Calculated properties

- Si(001)-(2×1) surface terminated with hydrogen except at the reaction site, band of the rock of SiH2 bonded to Ge and Si (mixed with the rock of SiH3 bonded to Si; motion of the slab's own bonds; one mode per cell) at the reacting site after the step Si2H6(g) → Si2H5* + H* (at the two atoms of one dimer (bare Si and bare Ge)), 2.4 nm² cell: PBEsol (remark: the product may have lower forms; less sure, as it couples to atoms that were held) wave number (harmonic) 317 cm-1
- Hf in place of Zr at the 180° domain wall on (110) in polar orthorhombic (Pca21) Hf0.5Zr0.5O2, with the tetragonal pattern reversed and the polar layers in register, cations ordered in planes that alternate along c, charge 0, defect at (0, 0.5, 0.5) of the non-polar parent's cell, one defect per 74 Å² of wall, wall moving with oxygen crossing the cation plane: LDA on r²SCAN+rVV10 geometries (remark: not checked against measurements; depends on the cell's width) E_a for the wall step through the defect, easier direction 0.279 eV, energy barrier for the domain wall to step through the defect in the harder direction 0.279 eV, ΔE_barrier for the DW to pass the defect, overall, easier direction 0.279 eV, maximum cumulative energy rise as the domain wall passes the defect, harder direction 0.279 eV, domain-wall motion barrier without the defect, for the same wall area 0.257 eV
- reaction 2 TiSi(s) + SiH2Cl2(g) → 3/2 TiSi2(s) + 1/2 TiCl4(g) + H2(g): r²SCAN+rVV10//rev-vdW-DF2 (remark: this method missed its lab check, putting depositions too far uphill) ΔE_el for the reaction -0.25 eV, reaction free energy at 200 °C with each gas at 1 bar -0.52 eV, reaction free energy at 300 °C with each gas at 1 bar -0.57 eV, reaction free energy at 400 °C with each gas at 1 bar -0.62 eV
- gas-phase dissociative ionization e⁻ + InH(OiPr) → InH + OiPr⁺ (rearranged) + 2 e⁻: ωB97M-V//ωB97X-D3(BJ) (remark: not checked against measurements) 0 K thermochemical limit for the reaction 7.43 eV
- polar orthorhombic (Pca21) ZrO2 with Nd on 6.25% of the cation sites and compensating vacancies on 1.56% of the O sites, stress-free, one quasi-random Zr30Nd2O63 cell, uniform polarization reversal with oxygen crossing the cation planes, through Pbcm: r2SCAN (remark: the same calculation in r2SCAN+rVV10 missed its lab check; real films switch at far lower fields) intrinsic coercive field from max. dE/dP along the path, forward switching 15.1 MV/cm, theoretical intrinsic coercivity from the steepest slope of the polarization-reversal path, backward 14.6 MV/cm
- InGaZnO₄ in the amorphous phase, In atom (neighbours O at 2.05, 2.08, 2.09, 2.11 and 2.30 Å; nearest metal Zn at 3.06 Å; 4.64 Å from the defect) at an O vacancy (charge +1; the missing O was bonded to 2 In, 1 Ga and 1 Zn; nearest metals In at 1.8 Å, In at 2.1 Å, Ga at 2.1 Å, Zn at 2.7 Å and In at 3.1 Å): HSE06 on r²SCAN geometries (remark: not checked against measurements; a learned potential made the glass; this method's Ga and In couplings were 30 to 70% too small in two measured radicals; the isotropic part lacks core polarization) isotropic hyperfine parameter a for In-115 151 MHz, ¹¹⁵In A-tensor principal value (smallest by absolute value) 143 MHz, middle eigenvalue of the In-115 hyperfine matrix (ordered by magnitude) 144 MHz, ¹¹⁵In A-tensor principal value (largest by absolute value) 165 MHz
- NiSi in Pnma, slip by [010] on (001), between atomic planes 0.93 Å apart, axes b < a < c: r2SCAN (remark: not checked against measurements) unstable stacking fault energy γ_usf with in-plane relaxation also allowed 1478 mJ/m², u_max/u_slip on the γ-line, relaxed both normal to the plane and sideways 0.45
- dissociative electron attachment to gas-phase SeO(OH) yielding O⁻ and Se(OH): PBE0-D3(BJ)//ωB97X-D3(BJ) (remark: not checked against measurements) 0 K thermochemical limit for the reaction 2.74 eV
- amorphous indium gallium zinc oxide with an atomic ratio of In:Ga:Zn = 1:3:6, O atom (neighbours Ga at 1.78 Å (which has 4 O), Zn at 1.91 Å (4 O), In at 2.08 Å (6 O)), defect-free, quenched sample 2, 1 eV broadening, energy scale calibrated to ZnO's measured peak: r²SCAN with half a core hole (remark: not checked against measurements; a learned potential made the glass) X-ray absorption cross-section σ at O K-edge peak 1 of 2 1.02 Mb, O K-edge absorption cross section at the 2nd of 2 peaks 0.74 Mb
- aqueous [MoO2F2(OH)2]³⁻, octahedral, doublet: B3LYP-D4/C-PCM with 12 explicit outer waters average Mo–F bond length 2.101 Å, average Mo–O(oxo) bond length 1.787 Å, average molybdenum–hydroxide bond distance 2.092 Å, hydrogen-bond number N_HB (donor: solute, acceptor: outer waters) 1, total number of HBs accepted from the outer solvating waters 11
- AlMe3 adsorbed on hydroxylated rutile SnO2(110), with 4.7 terminal OH and 4.7 bridging OH per nm², coverage 0.78 per nm², intact: r²SCAN+rVV10 (remark: at best metastable, as a reacted form is lower in r2SCAN+rVV10) net Bader charge of the adsorbate 0.05 e, adsorption-induced vacuum level shift 0.60 eV
- oxygen vacancy (V_O) after addition of H and F, in the interfacial region of amorphous SiO₂ on amorphous InGaZnO₄ (model 2), 0.5 Å into the amorphous InGaZnO4 from interface 2: HSE06 (remark: one site in one model) net magnetic moment (spin only) in charge state +2 0.00 μB
- orthorhombic Mo₂NiB₂, r2SCAN structure, axes a < b < c: r²SCAN + Boltzmann transport with a constant mean free path (remark: not checked against measurements) transverse ordinary magnetoresistance Δρ/ρ_0 (three-axis mean, B × mean free path = 100 T·nm) 2.7 %, transverse ordinary magnetoresistance Δρ/ρ_0 (three-axis mean, B × mean free path = 1000 T·nm) 65 %, orbital Δρ/ρ (B ∥ I, three-axis average, Bℓ = 100 T nm) 1.3 %, orbital Δρ/ρ (B ∥ I, three-axis average, Bℓ = 1000 T nm) 24 %
- SrTiO₃ (perovskite), (110) film clamped to the lattice of SrRuO3, space group Cc, pseudocubic axes a ≤ b: r²SCAN+rVV10 (remark: not checked against measurements; functionals disagree on how polar it is; its symmetry isn't settled; omits the quantum motion that keeps real SrTiO3 non-polar) site-averaged Ti polar displacement δ_a 0.033 Å, b component of the average Ti polar displacement 0.033 Å, mean polar off-centring of titanium along the c axis 0.057 Å
- amorphous In-Zn oxide (In:Zn = 1:1), O atom (bonded to 2 In and 2 Zn; to 2 In and 1 Zn without the defect; 3.44 Å from the defect) at an O vacancy holding one H (charge +1; as H on metal; the missing O was bonded to 3 In and 1 Zn; nearest metals In at 2.0 Å, In at 2.3 Å, In at 2.5 Å, Zn at 2.6 Å and Zn at 2.6 Å): r2SCAN (remark: not checked against measurements; a learned potential made the glass; without the cell's charged background, about 0.2 eV higher per unit of positive charge; with the core hole its sign may differ) initial-state O 1s core-level binding energy shift relative to the O average in the defect-free film 0.02 eV, O 1s BE shift (initial state only, same atom, defective minus pristine) 0.42 eV
- SiOC(CF3)(CHC(CF3)(O)) adsorbed on Ru(0001): rev-vdW-DF2 (remark: this method missed its lab check) formation energy with gas-phase H₂O, CH₄, SiH₄, HF and H₂ molecules as reference 6.39 eV
- interstitial carbon in the asymmetric Σ17 (1 -5 5)/(-7 -1 1) boundary with 61.9° misorientation in fluorite-structured CoSi₂, site ranked 35 of 107 from the most stable by a learned potential, 0.99 solute atoms per nm²: RPBE (remark: not checked against measurements; it moved off that site as it relaxed; may depend on the cell's size) solute segregation energy with respect to its preferred site in bulk CoSi₂ (negative = favourable) -0.36 eV
- amorphous oxide of In and Ga in the atomic ratio 1:2, In atom (bonded to 5 O; 3.36 Å from the defect) at an O vacancy holding one H (charge -1; as H on metal; the missing O was bonded to 2 In and 2 Ga; nearest metals Ga at 1.9 Å, Ga at 2.4 Å, In at 2.5 Å, In at 2.6 Å and In at 2.7 Å): HSE06 on r²SCAN geometries (remark: such values missed their lab check, which had only other elements; a learned potential made the glass; metals trap two of the electrons, and in HSE06 such forms are almost never as stable as charge +1) ¹¹⁵In nuclear quadrupole coupling constant (C_Q) 308 MHz
- a-TiO₂ slab with 4.1 surface OH per nm², reaction O-H* + MoCl5 → O-MoCl4* + HCl at a full inhibitor layer of (dimethylamino)trimethylsilane (bound by SiMe3(NMe2) + H* → SiC3H9* + C2H7N; 3.4 per nm²), less one molecule per cell,, 1.46 nm² cell: r²SCAN+rVV10 (remark: one patch of a glass that a learned potential made) interatomic distance between the reacting hydrogen and chlorine atoms at the transition state 1.46 Å, interatomic distance between the reacting molybdenum and oxygen atoms at the transition state 1.92 Å, interatomic distance between the reacting oxygen and hydrogen atoms at the transition state 1.31 Å, interatomic distance between the reacting molybdenum and chlorine atoms at the transition state 2.70 Å
- gas-phase reaction Ru(cyclo[CHCHCHCHN])(EtCp) + Si(OH)(OSiH3)3 → Ru(EtCp)(OH) + Si(OSiH3)3(cyclo[NCHCHCHCH]), second reactant: a molecular model of a lone silanol; surface modeled: silica: ωB97X-D3(BJ) ΔS of reaction at 1 bar and 298 K 17.8 J/(mol K), change in zero-point energy on reaction -2.6 kJ/mol
- dried a-SiO₂ with strained, exposed Si atoms and 1.4 free OH groups per nm², S atom (bonded to H and C, and to Si of the surface) of intact adsorbed PhSH, coverage 0.69 per nm²: r²SCAN+rVV10 (remark: one small patch, and a learned potential made the glass; the surface is metastable, as it has a lower form) d(S–H) 1.35 Å, d(S–C) 1.79 Å, adsorbate–surface S–Si bond length 2.35 Å, height h above the top non-H atom of the adsorbate-free slab 0.6 Å
- Al in place of Hf paired with a vacancy of O at the 180° domain wall on (010) in polar orthorhombic (Pca21) Hf0.5Zr0.5O2, with the tetragonal pattern reversed and the polar layers in register, which is locally Pbca, cations ordered in planes that alternate along c, charge +1, defect at (0, 0, 0) and (0.25, -0.25, -0.25) of the non-polar parent's cell, 3-fold O site, one defect per 53 Å² of wall, wall moving with oxygen crossing the cation plane: LDA on r²SCAN+rVV10 geometries (remark: not checked against measurements; a well on the path isn't counted; uncorrected for its images' field, which can attract the wall) ΔE_barrier for the DW to pass the defect, overall, easier direction 0.936 eV, maximum cumulative energy rise as the domain wall passes the defect, harder direction 1.691 eV
- gaseous FeF2(CO)3⁺, sextet, cation of: tricarbonyldifluoroiron: ωB97X-D3(BJ) (remark: a ground state's spin is unsure) largest ∠C–Fe–F 118 °, F-Fe-F bond angle 127 °
- bcc Mo(100) with 8.2 F atoms per nm², deposited at random and annealed, mean of 2 samples, 159 Å² surface cell: PBEsol + Boltzmann transport (remark: the same calculation in r2SCAN missed its lab check; the bare face reconstructs in this cell) diffuse scattering fraction 1 - p (0 for specular scattering) 0.759, surface-scattering contribution to the resistivity–thickness product per surface, thick-film limit 9.30 μΩ cm nm